Computed values

| crystal | case | method | remark | thermochemical onset at 0 K [eV] |
|---|---|---|---|---|
| gas-phase ion-pair formation e⁻ + CoCp(CO)(CNMe) → CoCp(CNMe)⁻ + CO⁺ + e⁻ | CNMe: methyl isocyanide | PBE0-D3(BJ)//ωB97X-D3(BJ) | not checked against measurements; the double hybrid and the other functionals disagree | 14.84 |